Calculated properties

[HSE06] calcium ruthenium phosphide (CaRu6P4) (P-6m2), neutral v_{Ru} center (11-fold site), 33-atom simulation cell: density of states within about 0.4 eV of the Fermi energy = 0.370 states/eV per atom
[r2SCAN] NiAs-type ScTe (P63/mmc), In_{Sc} center, substituted fraction x = 1/18: density of states within about 0.4 eV of the Fermi energy = 0.722 states/eV per atom